crystal & space group & theory & remark & net magnetic moment [μB/atom] \\
\hline
Zn-Al compound ZnAl & P-6m2 & PBEsol & - & 0.0 \\
sodium lithium gallium iodide (Na$_{2}$LiGa$_{3}$I$_{12}$) & P2$_{1}$2$_{1}$2$_{1}$ & r2SCAN+rVV10 & - & 0.0 \\
strontium zinc tin oxide (SrZnSn$_{2}$O$_{6}$) & P-31m & HSE06 & - & 0.0 \\
Rb$_{3}$WO$_{3}$F$_{3}$ & R3 & r2SCAN & - & 0.0 \\
LiCaCd2 & Fm-3m & PBEsol & - & 0.0 \\
KBa$_{2}$H$_{2}$I$_{3}$ & I4/mmm & r2SCAN & - & 0.0 \\
K$_{2}$Ag$_{3}$BH$_{4}$ & P3m1 & r2SCAN & - & 0.0 \\
sodium bismuth oxide (Na$_{3}$BiO$_{4}$) & P2/c & r2SCAN & - & 0.0 \\
CaHSeI & Ima2 & r2SCAN & - & 0.0 \\
Be$_{4}$N$_{2}$S & Fd-3m & r2SCAN & - & 0.0 \\
cesium lead bromide (CsPbBr$_{3}$) & P6$_{3}$/mmc & r2SCAN+rVV10 & - & 0.0 \\
Zn$_{2}$AlSbSe$_{2}$ & P3m1 & r2SCAN+rVV10 & - & 0.0 \\
Li15SnSb2 & P-3m1 & r2SCAN & - & 0.0 \\
LaBN2 & P21 & r2SCAN & - & 0.0 \\
AgBaLuSe3 & Cmcm & r2SCAN+rVV10 & - & 0.0 \\
In$_{3}$AlAsP$_{3}$ & Pmm2 & HSE06 & - & 0.0 \\
BaNd2PtO5 & P4/mbm & r2SCAN & 4f moments left out & 0.0 \\
Na2InBr3 & P4/nmm & r2SCAN+rVV10 & - & 0.0 \\
CsAuBrCl$_{2}$ & I4/mcm & r2SCAN+rVV10 & - & 0.0 \\
La-Al-Sn compound LaAlSn & I4$_{1}$md & r2SCAN & - & 0.0 \\
barium yttrium copper sulfide (BaYCuS$_{3}$) & Cmcm & r2SCAN & - & 0.0 \\
lithium barium oxide (LiBa$_{4}$O$_{3}$) & R-3m & r2SCAN & - & 0.0 \\
cesium palladium selenide (Cs$_{6}$Pd$_{5}$Se$_{12}$) & P-1 & r2SCAN+rVV10 & - & 0.0 \\
molybdenum oxide (MoO$_{3}$) & Pc & r2SCAN & - & 0.0 \\